Simulation summary

With r²SCAN+rVV10, we obtain for PbZrO3 (Pnma) a calculated band gap of 3.1 eV.